Calculations on HfW2 (111)/HfMo2 (111) with r2SCAN+rVV10 yield a separation work of 7.22 J/m^2, a minimum atom–atom distance between film and substrate of 2.67 Å and a contact potential Vc of 1.43 eV.
With r2SCAN with HSE06 band edges, we obtain for the a-Al2O3–largely disordered Ir3Sr interface (remark: a learned potential made the glass; doubtful) a p-SBH of 4.641 eV.
Calculations on ZrSi2 in contact with GaP (110) with r2SCAN with HSE06 band edges (remark: this method failed a lab check: a barrier's change between two contacts on one III–V crystal; this method failed a lab check: a barrier's change between two nitrides or other such compounds on Si or Ge) yield an n-SBH of 1.17 eV and a p-SBH of 1.06 eV.
Calculations on PtSi (011)/CaMg2Sb2 (10-11) with r2SCAN+rVV10 yield a minimum atom–atom distance between film and substrate of 2.57 Å and a dipole potential step across the interface of 1.70 eV.